DFT results

At the HSE06 level, the (010) surface of monoclinic Ti2V3Si4 (#14) (film 9.6 angstroms in thickness) (remark: doubtful: it includes the strain energy of another functional's geometry) shows a surface energy of 2.7 J/m².
At the r2SCAN level, the (10-11) surface of Nb7Ir6 (R-3m) (13.4 Å film) shows a surface energy of 2.8 J/m².
According to HSE06, the (001) surface of tetragonal MgRhZn (#139) (film 6.8 angstroms in thickness) (remark: doubtful: it includes the strain energy of another functional's geometry) has a surface energy of 0.7 J/m².
According to r²SCAN+D3(BJ)-ATM, the (110) surface of MgScZrIr (F-43m) (9.4 Å film) has a surface energy of 1.5 J/m².
At the PET-OMAD-S (machine-learned potential) level, the (11-20) surface of rhombohedral ordered Ga0.8Al0.2P0.2Sb0.8 (#160) (film 8.5 angstroms in thickness) shows a surface energy of 0.5 J/m².
According to HSE12s, the (11-20) surface of trigonal Fe5Si (#164) (film 3.9 angstroms in thickness) (remark: doubtful: it includes the strain energy of another functional's geometry) has a surface energy of 1.7 J/m².
According to LDA, the (100) surface of monoclinic Cu2In2Sb (#12) (film 17.2 angstroms in thickness) (remark: doubtful: it includes the strain energy of another functional's geometry) has a surface energy of 0.6 J/m².
At the LDA level, the (110) surface of Heusler ZrPd2In (film 9.2 angstroms in thickness) (remark: doubtful: it includes the strain energy of another functional's geometry) shows a surface energy of 1.7 J/m².
According to PBEsol, the (100) surface of triclinic LaCoN3 (#2) (film 8.1 angstroms in thickness) has a surface energy of 0.6 J/m².
According to r2SCAN, the (10-10) surface of trigonal Cu2Al (#164) (film 10.7 angstroms in thickness) (remark: doubtful: the cell's symmetry or starting geometry may have kept it from a lower structure) has a surface energy of 1.8 J/m².
According to r²SCAN+D3(BJ), the (11-20) surface of hexagonal SrMgGa4 (#187) (film 6.6 angstroms in thickness) has a surface energy of 0.9 J/m².
At the r2SCAN level, the (110) surface of tetragonal Y4RuNi3 (#123) (film 4.7 angstroms in thickness) shows a surface energy of 1.2 J/m².
At the PET-MAD-S 1.6 (machine-learned potential) level, the (100) surface of CaAg2Zn2 (I4/mmm) (6.2 Å film) shows a surface energy of 0.9 J/m².
At the HSE06 level, the (001) surface of orthorhombic Ba2LaO3 (#71) (film 11.5 angstroms in thickness) (remark: doubtful: it includes the strain energy of another functional's geometry) shows a surface energy of 0.3 J/m².
At the HISS level, the (110) surface of orthorhombic TiTaPtAl3 (#38) (film 8.2 angstroms in thickness) (remark: doubtful: it includes the strain energy of another functional's geometry) shows a surface energy of 2.3 J/m².
According to PBEsol, the (0001) surface of hexagonal Mn3Ni (#194) (film 7.8 angstroms in thickness) has a surface energy of 3.1 J/m².